crystal, space group, system, theory, remark, E_f [eV]
MgBe₂As₂, P3̄m1, "neutral Be-on-Mg antisite, 45-atom cell, chemical potentials of the pure elements", LDA, -, 1.92
Ga₂TeSe, P3m1, "neutral Se vacancy (site 3 of 4), 48-atom cell, chemical potentials of the pure elements", rev-vdW-DF2, doubtful: it includes the strain energy of another functional's geometry, 2.86
HfZrGeSiO8, I-4, "neutral Hf vacancy, 48-atom cell, from the pure elements", PBEsol, -, 17.73
SnGe2SiO8, Cmmm, "neutral O vacancy (next to 1 Ge, 1 Si and 1 Sn), 24-atom cell, from the pure elements", MACE-MPA-0 (machine-learned potential), -, 4.59
YTh₃, Pm3̄m, "neutral Th-on-Y antisite, 32-atom simulation cell, Th-rich chemical potentials", r2SCAN, -, 0.00
SrHfO₃, Pnma, "neutral H interstitial defect, 40-atom cell, chemical potentials of the pure elements", SevenNet-0+D3(BJ) (machine-learned potential), -, 1.81
willemite-II Si3N4, I-43d, "neutral Si vacancy, 28-atom cell, N-rich", PBE, doubtful: it includes the strain energy of another functional's geometry, 8.03
Ge₃SSeTe, P3m1, "neutral Ge-on-S antisite, 24-atom cell, chemical potentials of the pure elements", LAK, doubtful: it includes the strain energy of another functional's geometry, 1.36